Calculations on the (1 0 6) facet of orthorhombic Ir3Ni3B5 (Cmcm, No. 63) (slab: large) with r²SCAN yield an adsorption energy of H2O by r2SCAN of -0.68 eV, an adsorption energy of NH3 by r2SCAN of -1.03 eV and an adsorption energy of H2O less that of NH3 by r2SCAN of 0.36 eV.

With r²SCAN, we obtain for the (0 0 1) facet of tetragonal Pt2Ni3 (P4mm, No. 99) (slab: large) an adsorption energy of H2O by r2SCAN of -0.46 eV, an adsorption energy of NH3 by r2SCAN of -0.92 eV and an adsorption energy of H2O less that of NH3 by r2SCAN of 0.46 eV.

With r²SCAN, we obtain for the (001) surface of MgPd5Ag2 (P2/m) (slab: large) an adsorption energy of H2O by r2SCAN of -0.36 eV, an adsorption energy of NH3 by r2SCAN of -0.75 eV and an adsorption energy of H2O less that of NH3 by r2SCAN of 0.39 eV.

Calculations on the (0 1 1) facet of orthorhombic PtCu2AgO4 (Pnnm, No. 58) (slab: large) with r²SCAN yield an adsorption energy of H2O by r2SCAN of -0.73 eV, an adsorption energy of NH3 by r2SCAN of -1.01 eV and an adsorption energy of H2O less that of NH3 by r2SCAN of 0.28 eV.